Simulation summary

non-crystalline HfSiO$_4$, reaction Si-O + H2O → Si-OH + H-O of one molecule with one Si-O bond, attack at the Si of one SiO4 unit, 1.62 Å bond taken as typical, leaving O shared by 2 Si with a bridging angle of 140° / rev-vdW-DF2 on r2SCAN+rVV10 geometries (remark: the same calculation in r2SCAN+rVV10 missed its lab check on reaction energies; a learned potential made the glass; other bonds change too; the search is unsure in glasses with a metal) / reaction energy ΔE referenced to the isolated molecule and the bare glass, negative if favorable 0.26 eV
Co (cobalt) in P6$_3$/mmc, cleavage fracture on a (0001) plane decorated with Pd_Co substitutional defects, 1 Pd per 4 primitive in-plane unit cells (planar density 4.78 × 10¹⁴ cm⁻²), electrically neutral cell, fracture plane between layers initially 1.98 Å apart / DFT-PBEsol / traction at a rigid opening displacement of 2.2 Å 5.43 GPa